{"formula": "distorted cubic TaN(100) without adsorbates", "case": "surface Ta atom (bonded to H and 5 N; 0.6 Å below the adsorbate-free surface's top heavy atom; one of 3 alike) beside intact adsorbed trisilylamine, coverage = 0.65/nm2", "xc": "r2SCAN ΔSCF on r2SCAN+rVV10 geometries", "remark": "its lab check passed, but had no case like this; the thin slab distorts; the surface is metastable, as it has a lower form; the slab is probably too thin, so it may be 0.4 eV off; at best metastable, as a reacted form is lower; a bond of the surface opens", "core-level Ta 4f7/2 binding-energy shift (relative to the substrate's own line) [eV]": -0.32, "initial-state part of the Ta 4f7/2 shift (relative to the substrate's own line) [eV]": -0.47, "final-state (screening) part of the Ta 4f7/2 shift (relative to the substrate's own line) [eV]": 0.15}